Simulation summary

formula & space group & method & remark & ΔH$_{mix}$ relative to WAlO$_{4}$ (Pmmm) and WInO$_{4}$ (Pmmm) [meV/atom] \\
\hline
W$_{2}$AlInO$_{8}$ & Pmmm & GGA-PBEsol & doubtful: the cell and its end members may not have kept one structure & 29.40 \\